First-principles data

Task: estimate the r2SCAN+U result for MnTe2O5 [Pbcn].
Answer: temperature derivative of thermal pressure in the a direction at room temperature 1.3 MPa/K, thermal pressure coefficient along the b axis at room temperature 1.3 MPa/K and c-axis thermal pressure coefficient at room temperature 1.8 MPa/K

Task: estimate the DFT (r2SCAN) result for triclinic ZrSr4N4 [P-1] (temperature: 300 K).
Answer: lattice thermal conductivity (κl) along [100] 2.9 W m⁻¹ K⁻¹, b-axis lattice thermal conductivity 3.0 W m⁻¹ K⁻¹ and lattice thermal conductivity along the c axis 2.9 W m⁻¹ K⁻¹

Q: What does DFT (r2SCAN) give for A15 SnMo3 [Pm-3n]?
A: The root-mean-square displacement of Mo along one axis at 298 K is 0.057 angstrom and the root-mean-square displacement of Sn along one axis at 298 K is 0.059 angstrom.

Q: What does DFT (r2SCAN) give for α-magnesium hydride (temperature: 600 K)?
A: The third-order force as a percentage of the second-order force for classical thermal displacements is 29, the percentage share of four-phonon interactions in the scattering of heat-conducting phonons is 12 and the off-diagonal contribution to lattice thermal conductivity in percent is 3.

Q: What does hybrid DFT (HSE06) give for trigonal HgMgS2 [P3m1]?
A: The electronic contribution to the dielectric constant is 5.33, the refractive index is 2.31, the optical birefringence is 0.058, the below-gap reflectance is 0.156 and the electronic polarisability is 13.7 Å³ per formula unit.

Q: What does r2SCAN+U+rVV10 give for Rb3MnCl5 [I4/mcm] (remark: without LO-TO splitting)?
A: The top zone-centre optical mode is 318 cm⁻¹.

Task: estimate the r2SCAN+U result for K2CrOF5 [Cmcm].
Answer: root-mean-square displacement of K along one axis at 298 K 0.156 angstrom, root-mean-square displacement of Cr along one axis at 298 K 0.131 angstrom, root-mean-square displacement of O along one axis at 298 K 0.191 angstrom and root-mean-square displacement of F along one axis at 298 K 0.172 angstrom

Task: estimate the r2SCAN+rVV10 result for tetragonal In2TeSe4 [I4/m].
Answer: distance between the nearest indium and selenium atoms 2.62 angstrom and distance between the nearest tellurium and selenium atoms 2.84 angstrom